DFT results

With HISS, we obtain for O interstitial in amorphous InGaZnO<sub>4</sub> (cooling rate 270 K/ps) (at a site where it rests at charge 0 as a peroxide ion, with O bonded to In at 2.16 Å, In at 2.19 Å, Zn at 2.37 Å, and O bonded to Zn at 1.96 Å, Zn at 2.06 Å) (remark: a learned potential made the glass; not checked against measurements, and a related check on crystals missed; one site in one model) a (0/2-) transition level below the conduction band of 1.21 eV and a (0/2-) transition level above the valence band of 2.21 eV. Calculations on a substitutional nitrogen impurity (N_O) in an amorphous oxide of In and Zn in the atomic ratio 2:1 (at an O site originally bonded to Zn at 1.87 Å, In at 2.04 Å, Zn at 2.05 Å) with HSE06 hybrid DFT (remark: a learned potential made the glass; not checked against measurements, and a related check on crystals missed; the RPA puts such levels lower in energy; one site in one model) yield a (1+/1-) transition level below the conduction band of 0.16 eV.